{"formula": "beta-LiGaO2", "xc": "r²SCAN+rVV10", "calculated density [g/cm3]": 4.25, "energy above the convex hull of competing phases [meV/atom]": -75, "cohesive energy E_c [eV atom⁻¹]": 4.84, "experiment": "density 4.175 g/cm³ (orthorhombic)"}